compound	case	theory	remark	quadrupole coupling C_Q of ⁷¹Ga [MHz]
amorphous InGaZnO4	Ga atom (bonded to 4 O; 3.40 Å from the defect) at interstitial H (charge -1; as H on metal; nearest metals Ga at 1.7 Å, Zn at 1.7 Å, Ga at 3.0 Å, In at 3.3 Å and Ga at 3.4 Å)	HSE06 on r2SCAN geometries	such values missed their lab check; a learned potential made the glass; the structure isn't a minimum in HSE06; usually not the lowest form at this charge; the sign means little, as η is near 1	17.7